Simulation summary

Ru-doped Σ3 (111)[1-10] coherent twin grain boundary of fcc Rh, with 1.33 solute atoms per square nanometre; DFT (PBEsol) (remark: the same calculation in r2SCAN missed its lab check; the solute's site lies off the boundary plane); segregation energy at the most favorable segregation site, referenced to the lowest-energy bulk Rh site (negative means segregation is favorable): -0.02 eV